First-principles data

Rb4ClBr3 [Pm-3m, #221] (+2.4% [110] uniaxial strain) was studied in r²SCAN, where its lowest optical phonon at the zone centre (negative if imaginary) equals 30.75 cm⁻¹. Within PBEsol, NiAs-type NbS [P63/mmc] (-1.5% biaxial strain in the (10-10) plane) is found to have a lowest optical phonon at the zone centre (negative if imaginary) of 156.7 cm⁻¹. MAX-phase V2GaC (biaxially strained by +3% in the (0001) plane, cell otherwise fixed) was studied in SevenNet-0 (machine-learned potential), where its lowest optical phonon at the zone centre (negative if imaginary) equals 55.12 cm⁻¹. PdNi2AgIn2 [Cmmm] was studied in PBEsol, where its lowest optical phonon at the zone centre (negative if imaginary) equals 30.05 cm⁻¹.